* W9Al [#123]: DFT-r2SCAN formation energy from the elements 0.05 eV/atom
* CdPdSn2O7 [Cmcm]: r2SCAN+rVV10 formation energy from the elements -1.43 eV/atom
* BiIrSe [Pbca]: r2SCAN+rVV10 formation energy from the elements -0.32 eV/atom
* Ca3TaF11 [#2]: r2SCAN+rVV10 formation energy from the elements -3.98 eV/atom